We ran r²SCAN+rVV10 on an orthorhombic (Pca2_1) Hf0.5Zr0.5O2(111) ferroelectric capacitor with Ru(0001) electrodes at zero bias (6 cation planes thick, ordered alloy, hcp Ru strained to fit the film, abrupt single-domain model, polarization counted from cubic fluorite, with Ta in place of the metal of the electrode's first plane at its top interface) (remark: not checked against measurements; an electrode reconstructed; such voltages were far off in lab checks, mostly with the wrong sign) and found that its V_built-in (top-electrode minus bottom-electrode electron barrier, zero electric displacement) is -0.62 V.

When Hf on Ti's site in TiSi in Pnma (rich limits set by the pure elements or spontaneous vacancies, ignoring other compounds) is calculated with PBEsol on r²SCAN geometries (remark: not checked against measurements), the defect formation energy of dissolved Hf, Ti-rich chemical potentials, bulk Hf reference is 0.10 eV and the defect formation energy of dissolved Hf, Si-rich chemical potentials, bulk Hf reference is -1.61 eV.

When the band of the Ti-Cl stretch of Cl bonded to Mo and Ti (one mode per cell) at the reacting site after the step TiCl2* → TiCl* + Cl* (earlier: TiCl4 dissociates at its bond to Cl, then the fragment gives Cl to the face) on clean Mo(110) surface (simulation cell of 1.1 nm²) is calculated with PBEsol (remark: the product may have lower forms), the average length of the stretching bonds is 2.315 angstrom.

We ran HSE06 on r²SCAN geometries on an H atom (of a hydroxyl; nearest O at 0.971 and 2.05 Å; its O has Zn at 2.07 Å (which has 4 O), Zn at 2.07 Å (4 O), In at 2.45 Å (4 O)) at interstitial H (charge -1; as a hydroxyl; nearest metals Zn at 2.4 Å, Zn at 2.4 Å, Ga at 2.8 Å, In at 2.9 Å and Ga at 3.0 Å) in In-Ga-Zn oxide (amorphous, 2:1:1 metal atomic ratio) (remark: such values missed their lab check, which had only other elements; a learned potential made the glass; it may ionize in a larger cell; metals trap two of the electrons, and in HSE06 such forms are almost never as stable as charge +1) and found that its ²H QCC (C_Q) is 0.282 MHz and its EFG tensor asymmetry is 0.04.

When SiH3Cl adsorbate on CoSi2(111) (Si termination) precovered with diisopropylacetamidinate at 1.3 nm⁻² (1.49 nm² cell, iPr-amd: N,N'-diisopropylacetamidinate) is calculated with r²SCAN+rVV10//rev-vdW-DF2 (remark: the same calculation in rev-vdW-DF2 missed its lab check on clean surfaces), the ΔE_ads (negative for stable adsorption) is -0.39 eV.

When a Ga atom (bonded to 5 O at 1.88 to 2.04 Å) in Ga-Zn-O in the amorphous phase (Ga:Zn at. ratio 5:1) (undefected host, quenched structure no. 5) is calculated with r2SCAN (remark: such values missed their lab check; a learned potential made the glass), the ⁷¹Ga quadrupolar coupling constant C_Q is 14.0 MHz and the EFG tensor asymmetry is 0.58.

When Pca2₁ ZrO2 with 6.25% La on cation sites, compensated by vacancies on 1.56% of O sites (+3% biaxial strain relative to the polar phase's (111) plane, lowest-energy orientation for this phase, one Zr30La2O63 SQS cell) is calculated with LDA (remark: not checked against measurements), the ΔE relative to the m-phase film is 41.5 meV per formula unit.

When the recoil ejection of H from the surface of hydroxylated MgO(111), with 13.1 bridging OH per nm² (outermost H atom with 1 H-O bond to the surface, 5.644 eV recoil along the outward surface normal, 0.91 nm² cell, 0 K, single trajectory) is calculated with r²SCAN molecular dynamics, the peak restoring force on H is 6.30 eV/Å, the H height change z − z_0 at the peak restoring force is 0.35 angstrom, the ejection angle from the surface normal as the H clears the surface is 1 degrees, the in-plane E_k of the H recoil as it escapes the surface is 0.00 eV, the instantaneous kinetic energy of the substrate atoms as the H breaks clear is 0.07 eV and the greatest atomic displacement in the substrate at the instant the recoiling H escapes is 0.17 angstrom.

When Sc on Ga's site next to a vacancy of Ga in wurtzite GaN in P63mc (charge -1, spin 1, about Cs symmetry, nucleus: Ga with 4 N at 1.85 to 1.98 Å, 3.31 Å from the atom with the most spin, mean of 2 alike) is calculated with PBEsol on HSE06 geometries (remark: the isotropic part lacks core polarization), the isotropic hf interaction constant a of ⁶⁹Ga is -10.9 MHz and the axial hyperfine coupling constant b of ⁶⁹Ga (with A∥ = a + 2b) is -0.46 MHz.

When rearranged clean β-Si3N4(0001) + 2.7 H(ads) per nm² (cell area 1.50 nm²) is calculated with r²SCAN+rVV10, the mean Bader charge before modification of surface N bonded to 1 H of the added atoms is -2.25 e, the mean net atomic charge (Bader) after modification, surface N with 1 added H neighbours is -1.97 e, the mean d(N–Si) of intact back bonds, pre-modification, surface N receiving 1 added H is 1.652 angstrom and the avg. N-Si back bond length, modified surface, intact bonds, surface N with 1 added H is 1.755 angstrom.

When the etch step NF3(g) → F (on 1 In) + NF2 (on 1 As) (NF3 breaking its N-F bond) on clean (110) facet of In0.5Ga0.5As (in-plane cell area of 1.46 nm²) is calculated with rev-vdW-DF2//r²SCAN+rVV10 (remark: not checked against measurements; the alloy is an ordered stand-in), the reaction barrier measured from the adsorbed initial state is 0.04 eV, the transition-state energy relative to the separated reactants is -0.11 eV, the backward barrier is 1.67 eV and the overall barrier height (largest energy of any state relative to any preceding state) is 0.04 eV.

When Ca on Hf's site next to Nb on Hf's site in monoclinic HfO2 in P21/c (in its lowest form at each charge) is calculated with DD-r²SCAN (remark: not checked against measurements), the lowest principal value of the elastic dipole tensor for q = -1, E_F = E_VBM (positive = expansive) is 2.1 eV, the middle principal elastic dipole moment at charge -1, Fermi level at VBM (sign convention: positive expands the crystal) is 4.8 eV and the maximum eigenvalue of the elastic dipole tensor P_ij for q = -1 and E_F = E_VBM (positive = expansive) is 9.8 eV.

We ran HSE06 on r²SCAN geometries on an In atom (bonded to 5 O; to 6 O without the defect; 2.77 Å from the defect) at interstitial H (charge -1; as a hydroxyl; nearest metals In at 2.6 Å, In at 2.7 Å, In at 2.7 Å, In at 2.8 Å and In at 2.9 Å) in amorphous In2O3 (remark: such values missed their lab check, which had only other elements; a learned potential made the glass; it may ionize in a larger cell; metals trap two of the electrons, and in HSE06 such forms are almost never as stable as charge +1; includes a lasting rearrangement of the glass) and found that its indium-115 quadrupolar coupling C_Q is -166 MHz.

When SiHCl2 on Si-terminated Mo3Si(110) with 14.8 F atoms per nm² preadsorbed (A = 1.35 nm²) is calculated with r²SCAN+rVV10//rev-vdW-DF2 (remark: the same calculation in rev-vdW-DF2 missed its lab check on clean surfaces; the surface itself rearranges; the layer rearranges into a higher form than its reference, and a lower one may exist; the layer has a lower arrangement that the search missed; may include a further rebuilding of the surface), the formation energy relative to HCl(g), SiH4(g) and H2(g) is -2.09 eV and the adsorption energy relative to that on the clean surface (positive = destabilized) is 0.81 eV.

We ran rev-vdW-DF2 on the band of the C-H stretch of CH3 bonded to N (mixed with the symmetric C-H stretch of CH3 bonded to N; the lower in wavenumber of 2 such; one mode per cell) at the reacting site after the step Zr-O-H* + Hf(NMe2)4 → Zr-O-Hf(NMe2)3* + HNMe2 (earlier: ZrCl4 binds at O-H and loses Cl as HCl, then H2O replaces the grafted group's Cl with OH, releasing HCl (three times)) on OH-terminated α-cristobalite SiO2(101) with 4.9 single Si-OH groups per nm² (simulation cell of 1.6 nm²) (remark: not checked against measurements; the product may have lower forms) and found that its IR band intensity per simulation cell (electric field along the surface normal) is 1.6 km/mol.

When a supported 3-atom Ir cluster on adsorbate-free C54-TiSi2(001) (most stable structure found, including reactions with the surface) is calculated with r²SCAN+rVV10 (remark: may include a change of the surface itself; it reacts with the surface, and a lower structure may well be missing; the thin slab distorts; the surface is metastable, as it has a lower form), the Bader net charge on the supported cluster (positive = electron-deficient) is -6.32 e and the cluster–support adhesion energy, E_adh (gas-phase cluster fixed in the adsorbed geometry as reference, positive for binding) is 21.98 eV.

When an ordered monolayer of the phosphonic acid C11H25O4P (R-PO(OH)2 → RPO3H* + ½ H2, R = 11-hydroxyundecyl) on bare Ta(110) surface (5.21 × 10¹⁴ molecules/cm², 2 per cell) is calculated with optB88-vdW on rev-vdW-DF2 geometries (remark: not checked against measurements; noisy by about 0.05 eV), the bare-substrate work function is 4.99 eV.

We ran LAK ΔSCF on r²SCAN geometries on an In atom (with a share of the trapped electrons; neighbours O at 2.14, 2.19 and 2.23 Å; nearest metal Ga at 2.99 Å; 1.63 Å from the defect) at an O vacancy (charge 0; the missing O was bonded to 1 In and 2 Ga; nearest metals In at 1.6 Å, Ga at 1.8 Å, Ga at 2.1 Å, In at 2.9 Å and In at 3.6 Å) in In-Ga-Zn oxide (amorphous, 2:3:1 metal atomic ratio) (remark: not checked against measurements; a learned potential made the glass) and found that its In 3d core-level binding energy shift relative to the In average in the defect-free film is -0.82 eV.

We ran ωB97X-D3(BJ) on the product complex of the gas-phase protolysis NbCp(CO)4 + HCOOH → Nb(HCOO)(CO)4 + CpH (singlet state) and found that its H–C distance (bond formed in the reaction) is 1.10 angstrom and its Mayer bond order of the H–C bond formed in the reaction is 0.93.

We ran rev-vdW-DF2 on ZrSSe stacked AbC AcB on a SnSe2 layer, its Se side down and S side up (Se-Zr-S) (stacking written from the bottom layer up, anion sites capitalized, lattice mismatch fully accommodated by strain) (remark: not checked against measurements; sensitive to the choice of valence shells) and found that its van der Waals gap (distance between facing atomic planes) is 3.091 angstrom.

We ran r2SCAN on Co diffusion along the Σ7 (0001) twist grain boundary in hcp Ru (remark: this method missed its lab check) and found that its Q ∥ [3-1-20] (incl. any defect formation) is 3.45 eV, its Q ∥ [-15-40] (incl. any defect formation) is 3.45 eV, its change in diffusion activation energy from bulk to boundary (direction of lowest activation energy) is -1.35 eV and its segregation-corrected activation energy difference, Q_gb + E_seg − Q_bulk (easiest direction) is -1.68 eV.

We ran binary-encounter-Bethe (BEB) theory on G0W0 levels//ωB97X-D3(BJ) on gaseous Ti(OMe)4(OMe2) (name: (dimethyl ether)tetramethoxotitanium) (remark: not checked against measurements) and found that its maximum total electron-impact ionization cross section is 32.4 Å² and its electron energy at the peak of the ionisation cross section is 81 eV.

We ran TASK on r²SCAN+rVV10 geometries on a short-circuited metal-ferroelectric-metal capacitor with (001)-oriented Pca21 Hf0.5Zr0.5O2 and RuAl(110) electrodes (8 cation planes thick, ordered alloy, CsCl-type RuAl strained to the film, abrupt single-domain model, polarization referenced to cubic fluorite, 1/2 O added per outermost cation at the top interface, P pointing toward the top interface) (remark: the same calculation in HSE06 missed its lab check) and found that its electron barrier height for polarization directed away from the interface is 1.94 eV, its E_C − E_F at the interface that the polarisation points towards is 1.96 eV, its hole barrier Φ_h at the interface with negative bound polarization charge is 3.39 eV and its Schottky barrier for holes Φ_Bp (P toward the contact) is 3.38 eV.

When the reaction Ta-N + CH3OH → Ta-OCH3 + H-N of one molecule with one Ta-N bond in a-Ta3N5 (3 typical bonds, averaged) is calculated with rev-vdW-DF2 on r²SCAN+rVV10 geometries (remark: the same calculation in r2SCAN+rVV10 missed its lab check on reaction energies; a learned potential made the glass; the search is unsure in glasses with a metal; many such bonds gave no path; at some sites the attacked bond doesn't fully break), the energy of the product minus that of the free molecule plus the empty glass is 2.45 eV.

We ran r²SCAN with HSE06 band edges on the point defect P_i in ordered inverse spinel Zn2SnO4 in P4122, No. 91 (Δμ_i = 0 for all elements, relative to the elemental phases) (remark: a lower state may be missing; an unsure finite-size correction; not checked against measurements) and found that its formation energy with the Fermi level at midgap is -0.87 eV and its most stable charge state with the Fermi level at midgap is 5 e.

When an O atom (neighbours Ga at 1.86 Å (which has 5 O), In at 2.13 Å (5 O), In at 2.17 Å (6 O)) in amorphous In-Ga-Zn oxide (In:Ga:Zn = 2:1:2) (defect-free, quenched sample 5, 1 eV broadening, energy scale calibrated to ZnO's measured peak) is calculated with LAK with a full core hole on r²SCAN geometries (remark: such values missed their lab check; a learned potential made the glass), the O K-edge absorption onset at a cross section of 0.25 Mb is 531.38 eV, the O K-edge XAS intensity-weighted average energy (IWAE, 528–548 eV) is 538.39 eV, the energy position of peak 1 of 2 in the O K-edge X-ray absorption near-edge structure is 532.9 eV and the photon energy of O K-edge absorption peak 2 of 2 is 538.3 eV.

We ran r²SCAN+rVV10 on the etch step (*Si)2(*SiF)SiF + ClF(g) → (*Si)2SiF2 + *SiClF (ClF breaking the Si-Si dimer bond) on F-Si(100) surface (2×1, 1 F on each dimer atom) (in-plane cell area of 1.18 nm²) and found that its Δμ_⊥ per cell (initial surface → TS, outward positive) is -0.04 e Å, its net charge on the reacting F atom at the transition state from Hirshfeld population analysis is -0.09 e and its net charge on the reacting Cl atom at the transition state from Hirshfeld population analysis is 0.14 e.

We ran r2SCAN on interstitial H in amorphous In-W-Zn oxide (In:W:Zn = 3:1:2) (155-atom sample no. 1, Fermi level at the conduction band minimum, against ½H2) (remark: a learned potential made the glass; not checked against measurements; includes a lasting rearrangement of the glass) and found that its formation energy E_f at the most favorable site for OH with two neighboring trapped electrons at charge -1 is -0.28 eV.

We ran rev-vdW-DF2 on the band of the symmetric Cu-O stretch of O bonded to three Cu and Ru (2 modes per cell) at the reacting site after the step RuO4 → RuO3* + O* on clean Cu(111) surface (simulation cell of 0.9 nm²) (remark: such values missed their lab check in r2SCAN+rVV10; the product may have lower forms) and found that its intensity-weighted centroid of the harmonic frequencies is 334 cm^-1.

We ran rev-vdW-DF2 on N(CH3)2/Ni2Al3(10-11) (Al-terminated) and found that its d_min(N–Al), adsorbate N to surface Al is 2.06 angstrom, its d_C–H of the adsorbed species is 1.10 angstrom and its d_C–N of the adsorbed species is 1.48 angstrom.

We ran r2SCAN on the point defect Nb_Si in Pd2Si in P-62m, No. 189 (most stable of the symmetry-inequivalent sites, chemical-potential limits from the pure elements or the onset of spontaneous vacancies, other compounds neglected) (remark: not checked against measurements) and found that its defect formation energy of dissolved Nb, Pd-rich chemical potentials, bulk Nb reference is -0.09 eV and its defect formation energy of dissolved Nb, Si-rich chemical potentials, bulk Nb reference is 1.99 eV.

We ran ωB97X-D3(BJ) on the formation of Hf(GeH2I)I3 from HfI4 and GeH2 via gas-phase insertion (remark: the bond is only partly broken in the product) and found that its Hf–I distance in the product (broken bond) is 2.88 angstrom, its BO_Mayer(Hf–I) of the broken bond in the product is 0.60, its distance between the newly bonded Hf and Ge atoms in the product is 2.68 angstrom, its Mayer bond order (MBO) of the newly formed Hf–Ge bond in the product is 0.79, its distance between the newly bonded Ge and I atoms in the product is 2.63 angstrom and its Mayer bond order (MBO) of the newly formed Ge–I bond in the product is 0.75.